Computed values

C54 TiSi2 in Fddd, no. 70, O_i defect, at the global minimum of its migration energy profile by RPBE (remark: a rival form or path lies close; not checked against measurements) → relaxation volume 9.4 Å^3
Al3Sc in Pm-3m, S trapped at a vacancy of Sc, S next to 4 Al and 1 Sc by r2SCAN (remark: rough, from a coarse k-mesh) → relaxation volume 6.4 Å^3
monoclinic HfO2, H_i-V_Hf pair, global-minimum configuration found for each charge state by HSE06 (remark: not checked against measurements) → relaxation volume at charge -1, Fermi level at the top of the valence band 1.1 Å^3, ΔV_rel (q = -1, EF = EC) 1.0 Å^3, strain derivative of the defect formation energy, dE_f/dε, for biaxial tension in the (001) plane, q = -1, EF at the VBM -50 meV/%, ∂E_form/∂ε for [100] uniaxial loading with free lateral relaxation, tensile strain positive, charge -1, Fermi energy at the VBM -62 meV/%
β-Si3N4, O_i defect, global-minimum configuration found for each charge state by HSE06 (remark: a doubtful state; not checked against measurements) → relaxation volume at charge -2, Fermi level at the top of the valence band 3.8 Å^3, ΔV_rel (q = -2, EF = EC) -0.7 Å^3, strain derivative of the defect formation energy, dE_f/dε, for biaxial tension in the (001) plane, q = -2, EF at the VBM -133 meV/%, strain derivative of the defect formation energy for uniaxial stress along [100] (tensile strain positive), charge state -2, EF at the VBM, minimum over defect orientations -145 meV/%, upper limit over orientations of the formation energy vs. tensile strain slope, uniaxial stress along [100], charge -2, Fermi energy at the valence band edge 70 meV/%
cubic Cu in Fm-3m, no. 225, N_i defect by r2SCAN → relaxation volume in a 216-site supercell 10.0 Å^3, d_min(defect–Cu) 1.91 Å, net atomic charge of the N defect atom from Bader analysis -1.26 e
alpha-Al2O3 in R-3c, no. 167, V_O-F_O pair, global-minimum configuration found for each charge state by DD-r2SCAN (remark: not checked against measurements) → relaxation volume at charge +1, Fermi level at the top of the valence band 0.4 Å^3, ΔV_rel (q = +1, EF = EC) 8.4 Å^3, strain derivative of the defect formation energy, dE_f/dε, for biaxial tension in the (001) plane, q = +1, EF at the VBM 74 meV/%, strain derivative of the defect formation energy for uniaxial stress along [100] (tensile strain positive), charge state +1, EF at the VBM, minimum over defect orientations 10 meV/%, upper limit over orientations of the formation energy vs. tensile strain slope, uniaxial stress along [100], charge +1, Fermi energy at the valence band edge 51 meV/%
trigonal Ni2Al3 in P-3m1, no. 164, interstitial oxygen diffusion, highest-energy TS for 3D migration, O coordination: 3 Al + 2 Ni by r2SCAN (remark: rough, from a coarse k-mesh) → relaxation volume 14.4 Å^3
α-quartz SiO2 in P3221, C on O's site next to interstitial F, in its lowest form at each charge by DD-r2SCAN (remark: not checked against measurements) → defect relaxation volume for q = 0 18.5 Å^3
cubic Ta in Im-3m, no. 229, off-center Ar on the Ta site by r2SCAN → relaxation volume in a 216-site supercell 4.9 Å^3, d_min(defect–Ta) 2.65 Å, off-center displacement of the Ar defect atom 0.66 Å, net atomic charge of the Ar defect atom from Bader analysis -0.36 e
cubic Si in Fd-3m, no. 227, substitutional Al on the Si site at the (111) extrinsic stacking fault, charge state 0, with its electron or hole retained, as under heavy doping by r2SCAN (VASP) → defect relaxation volume away from the fault, in the bulk-like region 5.3 Å^3
cubic Mo in Im-3m, no. 229, Cl_i defect by r2SCAN → relaxation volume in a 216-site supercell 20.5 Å^3, d_min(defect–Mo) 2.18 Å, net atomic charge of the Cl defect atom from Bader analysis -0.99 e
wurtzite AlN in P63mc, Zr on Al's site next to a vacancy of Al, in the lowest form on its migration path by PBEsol (remark: a rival form or path lies close; not checked against measurements) → relaxation volume at charge -2, Fermi level at the top of the valence band 9.5 Å^3, ΔV_rel (q = -2, EF = EC) -3.7 Å^3
zinc-blende SiGe, Co_Si defect, ordered alloy, ground-state structure in each charge state by r2SCAN (remark: not checked against measurements) → defect relaxation volume for q = 0 -4.1 Å^3, min. slope of formation energy vs. (001) biaxial tensile strain across orientational variants of the defect, charge 0 -12 meV/%, maximum dE_f/dε over defect orientations for biaxial tensile strain in the (001) plane, charge state 0 107 meV/%, strain sensitivity of the defect formation energy under [110] uniaxial tensile stress, signed minimum over orientations (q = 0) -6 meV/%, maximum ∂E_form/∂ε over orientations, uniaxial tension along [110] with lateral relaxation, charge state 0 52 meV/%
CaF2-type CoSi2, Ir_Co defect by r2SCAN (remark: not checked against measurements) → relaxation volume 8.1 Å^3, slope of the defect formation energy versus biaxial strain in the (001) plane (tensile positive) -79 meV/%, formation energy change per unit tensile strain under [100] uniaxial stress -25 meV/%
InGaZnO4 in P2/m, N on O's site next to Sn on In's site, with its cations ordered, in its lowest form at each charge by HSE06 (remark: the pair may not be bound; not checked against measurements) → relaxation volume at charge +1, Fermi level at the top of the valence band 3.1 Å^3, ΔV_rel (q = +1, EF = EC) 6.8 Å^3
rhombohedral LaAlO3, H_i-V_Al pair, global-minimum configuration found for each charge state by r2SCAN (remark: rough, as the host's stress is far from linear; not checked against measurements) → relaxation volume at charge -2, Fermi level at the top of the valence band 7.0 Å^3, ΔV_rel (q = -2, EF = EC) 8.8 Å^3, strain derivative of the defect formation energy, dE_f/dε, for biaxial tension in the (001) plane, q = -2, EF at the VBM -142 meV/%, strain derivative of the defect formation energy for uniaxial stress along [100] (tensile strain positive), charge state -2, EF at the VBM, minimum over defect orientations -63 meV/%, upper limit over orientations of the formation energy vs. tensile strain slope, uniaxial stress along [100], charge -2, Fermi energy at the valence band edge -8 meV/%
cubic AlP in F-43m, no. 216, Bi_P at the (111) intrinsic stacking fault, defect charge of 0 by r2SCAN (VASP) → defect relaxation volume away from the fault, in the bulk-like region 17.5 Å^3
monoclinic ZrO2, V_O-N_O pair, at the global minimum of its migration energy profile by r2SCAN (remark: a rival form or path lies close; not checked against measurements) → relaxation volume at charge +1, Fermi level at the top of the valence band 1.1 Å^3, ΔV_rel (q = +1, EF = EC) 1.3 Å^3
cubic GaP, C_i defect, at the global minimum of its migration energy profile by r2SCAN (remark: not checked against measurements) → defect relaxation volume for q = 0 9.7 Å^3
Ni3Al in Pm-3m, interstitial C, most stable site, C next to 6 Ni by r2SCAN (remark: run without spin, though r2SCAN would give the crystal moments; rough, from a coarse k-mesh) → relaxation volume 7.8 Å^3
wurtzite GaN in P63mc, no. 186, Cr_i defect, at the global minimum of its migration energy profile by PBEsol (remark: not checked against measurements) → relaxation volume at charge +3, Fermi level at the top of the valence band 12.6 Å^3, ΔV_rel (q = +3, EF = EC) 29.4 Å^3
4H-SiC, V_C-B_C pair, global-minimum configuration found for each charge state by DD-r2SCAN (remark: not checked against measurements) → relaxation volume at charge +1, Fermi level at the top of the valence band 4.3 Å^3, ΔV_rel (q = +1, EF = EC) 4.8 Å^3, strain derivative of the defect formation energy, dE_f/dε, for biaxial tension in the (001) plane, q = +1, EF at the VBM -124 meV/%, strain derivative of the defect formation energy for uniaxial stress along [100] (tensile strain positive), charge state +1, EF at the VBM, minimum over defect orientations -70 meV/%, upper limit over orientations of the formation energy vs. tensile strain slope, uniaxial stress along [100], charge +1, Fermi energy at the valence band edge -24 meV/%
cubic CoSi in P213, no. 198, Cl_i defect by r2SCAN (remark: a host atom left its site as it relaxed) → relaxation volume in a 216-site supercell 25.2 Å^3, d_min(defect–Co) 1.94 Å, net atomic charge of the Cl defect atom from Bader analysis -1.10 e
cubic TiC, Co_Ti defect by r2SCAN (remark: not checked against measurements) → relaxation volume -3.8 Å^3, slope of the defect formation energy versus biaxial strain in the (001) plane (tensile positive) 94 meV/%, formation energy change per unit tensile strain under [100] uniaxial stress 38 meV/%